First-principles data

With r2SCAN+U, we obtain for rhombohedral Fe₂Cr₃O₁₂ (R-3) a volume of 15 Å3/atom.